Simulation summary

ordered InTe0.5Se0.5 (space group R3m); PW91 (remark: doubtful: the gap is so narrow that the bands may be inverted); hole mass (harmonic mean over directions): 0.156 m_e